## bare W(110) facet, reaction SiH3(NiPr2) → SiH3* + NiPr2* (dissociative adsorption), A = 1.13 nm² per surface cell
r2SCAN+rVV10 results
remark: this method missed its lab check on barriers
forward reaction barrier from the adsorbed state: 0.54 eV
ΔE_TS with reactants at infinite separation as reference: -3.14 eV
activation energy for the back reaction: 0.22 eV

## non-crystalline GeSe2, reaction Se-Se + CH3OH → Se-OCH3 + H-Se of one molecule with one Se-Se bond, at one 2.38 Å bond picked for a low transition state, with the attacked Se bonded to 1 Ge and 1 Se, and the leaving Se to 1 Ge and 1 Se at an angle of 96° to the bond
rev-vdW-DF2 on r2SCAN+rVV10 geometries results
remark: barely checked against measurements; a learned potential made the glass; probably about 0.2 eV too low, to judge by coupled cluster on molecules; a higher saddle may lie on the way
activation energy relative to the molecule's lowest-energy state next to the bond: 1.84 eV

## low-cristobalite SiO2(101) carrying 4.9 single (Q³) SiOH groups per 100 Å², reaction O-Y(MeCp)2* + H2O → O-Y(MeCp)(OH)* + MeCpH (co-reactant's ligand exchange; following O-H* + Y(MeCp)3 → O-Y(MeCp)2* + MeCpH; the grafted Y is bonded to one O and one OH of the surface), in-plane supercell area of 1.63 nm²
HSE06-D3(BJ)//r2SCAN+rVV10 with a ωB97M-V cluster correction results
remark: r2SCAN+rVV10 missed its lab check on barriers
barrier height ΔE‡ referenced to the adsorbed reactant state: 1.14 eV
saddle-point energy relative to the reactant asymptote: 0.16 eV
reverse energy barrier from the product state before desorption: 0.53 eV

## fluorinated wurtzite ZnO(10-10), with 11.9 F per nm², ligand transfer F* + Ga(NMe2)3 → NMe2* + GaF(NMe2)2, which hands NMe2 to a top Zn atom (originally bonded to 4 F and 1 O), 1.34 nm² cell
RPBE//r2SCAN+rVV10 results
remark: r2SCAN+rVV10 missed its lab check on barriers; a higher saddle may lie on the way; its electronic state is in doubt; the path was followed in a higher electronic state; the surface is metastable, as it has a lower form
reaction barrier with respect to the path's starting point: 2.10 eV
saddle-point energy relative to the separated reactants: 2.04 eV
transition-state energy relative to the adsorbed products: 1.21 eV

## bromine-passivated Ge(100)-2×1 surface with one bromine atom on each dimer atom, etch step (*Ge)2(*GeBr)GeBr + NH3(g) → (*Ge)2(*GeBr)Ge(NH2) + HBr(g) (NH3 replacing Br), simulation cell of 1.28 nm²
HSE06-D3(BJ)//r2SCAN+rVV10 with a CCSD(T) cluster correction results
remark: r2SCAN+rVV10 missed its lab check on barriers; a higher saddle may lie on the way; no saddle was found
ΔE‡ relative to the adsorbed reactants: 0.89 eV
overall barrier height (greatest energy of any state above any preceding one, desorption steps included): 0.89 eV

## bare GaN(10-10), etch step CF3I(g) → CF3 (on 1 Ga) + I (on 1 Ga), where the CF3 is held only through its F, with no bond from its C to the surface (CF3I breaking its C-I bond), 0.99 nm² cell
r2SCAN+rVV10 results
remark: not checked against measurements
ΔE‡ relative to the adsorbed reactants: 1.21 eV
saddle-point energy relative to the separated-reactant asymptote: 0.21 eV
ΔE‡_overall (maximum of E_j − E_i with state j after state i): 1.21 eV

## hydrogen-passivated (2×1) reconstruction of the germanium (001) surface, outside the reaction site, reaction SiH2Cl2(g) → SiH2Cl* + Cl* (dissociative adsorption; SiH2Cl goes to the Ge atom and Cl to the B atom) at the two atoms of one dimer (bare Ge and bare B), A = 2.56 nm² per surface cell
rev-vdW-DF2//r2SCAN+rVV10 results
remark: r2SCAN+rVV10 missed its lab check on barriers
forward reaction barrier from the adsorbed state: 0.38 eV
ΔE_TS with reactants at infinite separation as reference: 0.04 eV
overall barrier height, largest energy difference between any state and a later, higher one: 0.38 eV

## diamond(111) with one H on each top C atom, etch step (*C)3CH + HCl(g) → (*C)3CCl + H2(g) (HCl replacing H), simulation cell of 0.88 nm²
HSE06-D3(BJ)//r2SCAN+rVV10 results
remark: r2SCAN+rVV10 missed its lab check on barriers; the saddle may be that of another motion
ΔE‡ relative to the adsorbed reactants: 3.12 eV
saddle-point energy relative to the separated-reactant asymptote: 2.96 eV
backward activation energy E_a,b (adsorbed products as reference): 2.34 eV
overall barrier height (greatest energy of any state above any preceding one, desorption steps included): 3.12 eV

## bare AlN(000-1)-2×2 surface with Al adatoms, reaction NH2N(CH3)2(g) → NH2* + N(CH3)2* (dissociative adsorption; NH2 goes to the N rest atom and N(CH3)2 to the Al adatom) at an adatom and the nearest rest atom (bare Al and bare N), A = 1.00 nm² per surface cell
rev-vdW-DF2//r2SCAN+rVV10 results
remark: r2SCAN+rVV10 missed its lab check on barriers
forward reaction barrier from the adsorbed state: 1.28 eV
ΔE_TS with reactants at infinite separation as reference: -0.97 eV

## β-Si3N4(0001) with 6.0 NH and 6.0 Si-H per nm², etch step (*N)2(*NH)SiH + H2O(g) → (*N)2(*NH)Si(OH) + H2(g) (H2O replacing H), simulation cell of 1.50 nm²
HSE06-D3(BJ)//r2SCAN+rVV10 with a ωB97M-V cluster correction results
remark: r2SCAN+rVV10 missed its lab check on barriers
ΔE‡ relative to the adsorbed reactants: 1.83 eV
saddle-point energy relative to the separated-reactant asymptote: 1.46 eV
backward activation energy E_a,b (adsorbed products as reference): 2.55 eV
overall barrier height (greatest energy of any state above any preceding one, desorption steps included): 1.83 eV

## hydroxylated monoclinic HfO2(001) surface bearing 7.6 bridging OH per nm², reaction O-H* + (O)2GaMe* → (O)3Ga* + CH4 (later ligand exchange; following O-H* + GaMe3 → O-GaMe2* + CH4 and then O-H* + O-GaMe2* → (O)2GaMe* + CH4; the grafted Ga is bonded to three O of the surface), in-plane supercell area of 1.06 nm²
HSE06-D3(BJ)//r2SCAN+rVV10 results
remark: r2SCAN+rVV10 missed its lab check on barriers; a higher saddle may lie on the way; may be largely strain
activation energy: 2.45 eV
reverse energy barrier from the product state before desorption: 0.89 eV

## bare Si(001)-(2×1) surface, biaxial strain −1.5%, reaction P (second layer) + Si (top layer) → P (top layer) + Si (second layer) (direct exchange between the top two layers; the two bonded atoms swap places directly, with no adatom or vacancy to help), A = 2.29 nm² per surface cell
rev-vdW-DF2//r2SCAN+rVV10 results
remark: not checked against measurements; a higher saddle may lie on the way; its electronic state is in doubt
reaction barrier, largest energy increase from a minimum to a saddle: 1.24 eV
back-reaction barrier (largest minimum-to-saddle climb): 1.80 eV

## clean (110)-oriented InP surface, reaction Zn(C2H5)2(g) → ZnC2H5* + C2H5* (dissociative adsorption; ZnC2H5 goes to the P atom and C2H5 to the In atom) at two bonded surface atoms (bare In and bare P), in-plane supercell area of 1.47 nm²
r2SCAN+rVV10 results
remark: this method missed its lab check on barriers; a lower path may exist
barrier height ΔE‡ referenced to the adsorbed reactant state: 0.30 eV
saddle-point energy relative to the reactant asymptote: -0.75 eV
backward energy barrier: 0.74 eV
largest energy rise from any state to any later state along the reaction coordinate: 0.30 eV

## Si(111), with one F on each top Si atom, etch step (*Si)2SiF2 + Br2(g) → (*Si)SiBrF2 + *SiBr (Br2 breaking the Si-Si back bond; once the site has reacted with 1 F2), 1.15 nm² cell
HSE06-D3(BJ)//r2SCAN+rVV10 results
remark: r2SCAN+rVV10 missed its lab check on barriers; a lower path may exist; an adsorbed atom starts beneath the surface
ΔE‡ relative to the adsorbed reactants: 0.88 eV
saddle-point energy relative to the separated-reactant asymptote: 0.63 eV
ΔE‡_overall (maximum of E_j − E_i with state j after state i): 0.88 eV

## bare cubic TaN(100), distorted, reaction BH3 → BH2* + H* (dissociative adsorption), A = 1.54 nm² per surface cell
RPBE//r2SCAN+rVV10 results
remark: r2SCAN+rVV10 missed its lab check on barriers; its electronic state is in doubt; the ideal slab's distortion is peculiar to this cell
forward reaction barrier from the adsorbed state: 0.76 eV
ΔE_TS with reactants at infinite separation as reference: -1.35 eV

## F-terminated bixbyite In2O3(111) (3.4 F nm⁻²), ligand transfer F* + SiCl2(CH3)2 → Cl* + SiFCl(CH3)2, which hands Cl to a top In atom (originally bonded to 3 O and 3 F), surface area of 1.78 nm² per cell
ωB97M-V//r2SCAN+rVV10 results
remark: r2SCAN+rVV10 missed its lab check on barriers; the reagent may bind far more strongly at the surface's O
intrinsic barrier from the adsorbed state: 0.76 eV

## clean GaAs(001)-(2×4)β2, reaction CCl4(g) → CCl3* + Cl* (dissociative adsorption; CCl3 goes to the As atom and Cl to the Ga atom) at a threefold atom at the trench's edge and the dimer atom that it bears (bare Ga and bare As), A = 2.55 nm² per surface cell
RPBE//r2SCAN+rVV10 results
remark: r2SCAN+rVV10 missed its lab check on barriers; a carrier lies partly on the slab's underside; a spin crossing wasn't calculated; a structure isn't fully relaxed; its electronic state is in doubt; the path was followed in a higher electronic state
forward reaction barrier from the adsorbed state: 0.44 eV
ΔE_TS with reactants at infinite separation as reference: 0.72 eV
activation energy for the back reaction: 1.84 eV
overall barrier height, largest energy difference between any state and a later, higher one: 0.72 eV

## ZnF2(110) with one added ZnF2 unit, ligand transfer F* + AlCl(CH3)2 → CH3* + AlFCl(CH3), which hands CH3 to the added Zn atom (originally bonded to 5 F), 1.65 nm² cell
rev-vdW-DF2//r2SCAN+rVV10 results
remark: r2SCAN+rVV10 missed its lab check on barriers; a higher saddle may lie on the way; a surface atom is also pulled from its site
intrinsic barrier from the adsorbed state: 0.26 eV
saddle-point energy relative to the separated reactants: -1.83 eV
transition-state energy relative to the adsorbed products: 0.83 eV

## hydroxylated α-Al2O3(0001) slab carrying 15.3 bridging OH groups per square nanometre, reaction O-H* + TiBr4 → O-TiBr3* + HBr (first ligand exchange), in-plane supercell area of 1.37 nm²
HSE06-D3(BJ)//r2SCAN+rVV10 results
remark: r2SCAN+rVV10 missed its lab check on barriers
barrier height ΔE‡ referenced to the adsorbed reactant state: 1.04 eV
saddle-point energy relative to the reactant asymptote: -0.58 eV
reverse barrier (from the adsorbed state): 1.37 eV
overall kinetic barrier (largest E_later − E_earlier over all pairs of states, counting desorption): 1.04 eV

## hydroxyl-terminated β-Ga2O3(010), 5.8 terminal OH and 5.8 bridging OH per nm², reaction O-H* + Ti(OiPr)4 → O-Ti(OiPr)3* + iPrOH (first ligand exchange), A = 1.37 nm² per surface cell
rev-vdW-DF2//r2SCAN+rVV10 results
remark: r2SCAN+rVV10 missed its lab check on barriers; crowded by its periodic images
forward reaction barrier from the adsorbed state: 0.12 eV
ΔE_TS with reactants at infinite separation as reference: -1.28 eV
energy barrier of the reverse surface reaction, from adsorbed products: 0.18 eV

## non-crystalline MgAl2O4, reaction Al-O + HF → Al-F + H-O of one molecule with one Al-O bond, at one 1.76 Å bond chosen for a low-energy saddle point, where the Al under attack has 4 O neighbours and the leaving O has 2 Al and 1 Mg, its other bonds lying at 109° and 151° to this one
rev-vdW-DF2 on r2SCAN+rVV10 geometries results
remark: barely checked against measurements; a learned potential made the glass; other bonds change too; probably about 0.2 eV too low, to judge by coupled cluster on molecules; the search is unsure in glasses with a metal; includes the molecule's move from another atom, where it may react more easily; the attacked bond doesn't fully break; a higher saddle may lie on the way
activation energy relative to the molecule's lowest-energy state next to the bond: 0.13 eV

## β-ZrF4(-111), ligand transfer F* + BBr3 → Br* + BFBr2, which hands Br to a top Zr atom (originally bonded to 6 F), 1.80 nm² cell
ωB97M-V//r2SCAN+rVV10 results
remark: r2SCAN+rVV10 missed its lab check on barriers
intrinsic barrier from the adsorbed state: 0.46 eV
saddle-point energy relative to the separated reactants: -0.11 eV
transition-state energy relative to the adsorbed products: 0.79 eV
overall barrier height with desorption, max(E_j − E_i) for state j after state i: 0.50 eV

## Ta(110) whose terrace holds 0.8 F atoms per nm², etch step *TaOF + *F → TaOF2(g) (the Ta is an adatom, and takes F from the terrace), surface area of 1.23 nm² per cell
rev-vdW-DF2//r2SCAN+rVV10 results
remark: not checked against measurements; a higher saddle may lie on the way; its electronic state is in doubt
activation energy: 0.67 eV

## OH-terminated anatase TiO2(001) with 4.7 terminal OH groups per nm², reaction O-H* + SiH2(NEt2)2 → O-SiH2(NEt2)* + HNEt2 (first ligand exchange), A = 1.28 nm² per surface cell
HSE06-D3(BJ)//r2SCAN+rVV10 results
remark: r2SCAN+rVV10 missed its lab check on barriers; a barrierless path may exist; a higher saddle may lie on the way; the saddle covers only a later part of the step
barrier height with respect to the start of the path: 0.12 eV
ΔE_TS with reactants at infinite separation as reference: -1.02 eV
overall kinetic barrier for reaction and desorption (largest cumulative climb between any state and a later one): 0.46 eV